Q: What does r²SCAN+rVV10 give for the band of the Hf-N stretch of N bonded to two C and Hf (mixed with the rock of CH3 bonded to C; skeletal bend at N bonded to two C and Hf; 2 modes per cell) at the reacting site after the step Si-H* + Hf(NEtMe)4 → Si-Hf(NEtMe)3* + HNEtMe on Si(111):H with one H on every atop site (cell covering 1.2 square nanometres) (remark: the product may have lower forms)?
A: The mean harmonic wavenumber weighted by IR intensity is 581 cm^-1 and the harmonic frequency of the deuterated isotopologue (D replacing H) is 505 cm^-1.